Calculated properties

Li2LaYSe4 (P2/m)
functional: DFT-r2SCAN
mean bond length between the Li site and its 6 nearest neighbours: 2.894 Å

Li₅H₄F (C2/m)
functional: DFT-r2SCAN
mean bond length between the Li site and its 6 nearest neighbours: 2.005 Å

LaSr₂LiSe₄ (P2/m)
functional: DFT-r2SCAN
mean bond length between the Li site and its 6 nearest neighbours: 3.020 Å

Li2NaInI4 (P2/m)
functional: DFT-r2SCAN
mean bond length between the Li site and its 6 nearest neighbours: 3.078 Å